Simulation summary

According to PBE, scandium gold silicide (ScAuSi) (P-6m2) has a formation energy of -0.76 eV per atom.